DFT results

Formula  Functional  Remark  Result
Pbca HfO2(011) on Fm-3m Pt(111)  r2SCAN+rVV10  an idealized interface; this method failed its lab check  inverse interfacial capacitance density in the static limit -1.7 m²/F; additional equivalent oxide thickness (EOT) including ionic relaxation -0.6 Å
Ru(0001) on a LaAlO3(10−10) substrate  r2SCAN+rVV10 with HSE06 band edges  -  n-type SBH 2.30 eV
Au(111) (Fm-3m) on top of PbSe(111) (Fm-3m)  r2SCAN+rVV10  this method failed a lab check: work of separation  work of separation 0.64 J/m^2
c-BN(001)–Na interface  r2SCAN with HSE06 band edges  this method failed its lab check  n-type SBH 1.32 eV; p-type SBH 4.46 eV
Hg0.1875Zn0.8125Se/MgS0.4375Se0.5625 heterostructure, (001) orientation, at the in-plane lattice constant of InP  HSE06 with spin–orbit coupling  -  conduction band offset (second layer relative to the first layer) 1.015 eV; valence band offset (first layer relative to the second layer) 1.195 eV; calculated bandgap of the first layer 1.519 eV; calculated bandgap of the second layer 3.729 eV
CaMo/HfO2  r²SCAN  a learned potential made the glass  work function Φ of the detached electrode 2.860 eV; unrelaxed work of separation 2.563 J/m^2
Ba(110) on BeO(10−10) (wurtzite structure)  r2SCAN+rVV10  -  equilibrium interfacial distance d_0 2.60 Å
monolayer WSSe (Se side down) on Ti(0001)  r2SCAN+rVV10 with HSE06 band edges  this method failed a lab check: a barrier's change between two contacts, against spectra  n-type SBH 0.90 eV; p-type SBH 1.03 eV
Ir(001) on WO3(001) (monoclinic tungsten trioxide structure)  r2SCAN+rVV10 with HSE06 band edges  -  n-type SBH 0.35 eV
Cu(100) (Fm-3m)/LuNbO4(010) (C2/c) Schottky contact  r2SCAN+rVV10 with HSE06 band edges  this method failed a lab check: a barrier's change between two metals on one substrate  n-type SBH 0.58 eV; p-type SBH 4.62 eV
Pnnm CuSe2(010) on Pna21 MgGeN2(010)  r2SCAN+rVV10 with HSE06 band edges  this method failed a lab check: a barrier's change between two metals on one substrate  n-type SBH 1.48 eV; p-type SBH 2.69 eV
LaBr3(10-10) (P6_3/m) on top of InSe(0001) (P6_3/mmc)  r2SCAN+rVV10  -  work of separation 0.13 J/m^2; d_min (film–substrate) 3.45 Å; dipole potential step across the interface 0.04 eV
MgS0.125Se0.875/Hg0.4375Zn0.25Mg0.3125S0.6875Te0.3125 heterostructure, (001) orientation, at the in-plane lattice constant of InP  HSE06 with spin–orbit coupling  -  conduction band offset (second layer relative to the first layer) -1.215 eV; valence band offset (first layer relative to the second layer) -1.162 eV; calculated bandgap of the first layer 3.575 eV; calculated bandgap of the second layer 1.198 eV
AlN(0001)–Ca interface  r²SCAN  -  interface energy 1.22 J/m^2
amorphous Al0.9Ta0.1O1.6 on 4H-SiC  dielectric-dependent PBE0  a learned potential made the glass  calculated dielectric film band gap (E_g) 7.154 eV
F-43m ZnTe(110) on P-4m2 CdZnTe2(100) [zincblende (110)], fit 4  r2SCAN+rVV10  this method missed its lab check  valence band offset (film relative to the substrate) -0.28 eV; conduction band offset (film relative to the substrate) 0.18 eV
AgGaS2(110) (I-42d)/ZnGeP2(110) (I-42d)  HSE06  this method missed its lab check  valence band offset (film relative to the substrate) -0.74 eV; conduction band offset (film relative to the substrate) -0.33 eV
LaNbO4(010) (C2/c) on top of NaInSe2(01-12) (R-3m)  r2SCAN+rVV10  -  work of separation 0.31 J/m^2; d_min (film–substrate) 3.08 Å; dipole potential step across the interface 0.23 eV
SiO2(001) (I-42d) on top of Nb(100) (Im-3m)  r2SCAN+rVV10  this method missed its lab check  out-of-plane static dielectric constant of the film 3.92
GaN(0001)–WIr3 interface  r2SCAN with HSE06 band edges  this method failed its lab check  n-type SBH 1.61 eV; p-type SBH 1.54 eV
P63/mmc V2AlC(0001) on P-4m2 Ga2AsP(100) [zincblende (110)]  r2SCAN+rVV10  -  d_min (film–substrate) 2.29 Å; dipole potential step across the interface 0.38 eV
crystalline Nb3MoC4/HfO2, with 7 interfacial O atoms per nm²  r²SCAN  a learned potential made the glass; this method failed its lab check  effective work function (EWF) 4.571 eV
MnPt(101) (P4/mmm) on top of MoS2(0001) (R3m)  r2SCAN+rVV10  this method failed a lab check: work of separation  work of separation 0.97 J/m^2
Al(001) on a ZrC(001) substrate  r2SCAN+rVV10  -  equilibrium interfacial distance d_0 2.30 Å